When an N atom (in C9H16HfN2; bonded to 2 C and Hf) of the adsorbed product of the step O-Hf(C5H5)(NMe2)2* + H → O-Hf(C5H5)(NMe2)(NMeCH2)* + H2 (earlier: HfCp(NMe2)3 binds at O-H and loses NMe2 as HNMe2) on silanol-terminated SiO₂ (α-cristobalite, (101) face) with 4.9 single ≡Si–OH sites per nm² (adsorption density 0.61 nm⁻²) is calculated with r2SCAN+rVV10 (remark: the product may have lower forms), the shortest N–C bond length is 1.36 angstrom, the distance from N to its farthest bonded C neighbor is 1.47 angstrom, the N–Hf bond length is 2.05 angstrom and the height z (z = 0 at the top heavy atom of the adsorbate-free surface) is 2.2 angstrom.